[PBEsol+D3(BJ)] AgHg2InSe3S (space group Cm, monoclinic) (remark: doubtful: it includes the strain energy of another functional's geometry): energy of mixing ΔE_mix (reference states: AgHg2InS4 and AgHg2InSe4, both in space group Cm) = 8.170 meV atom⁻¹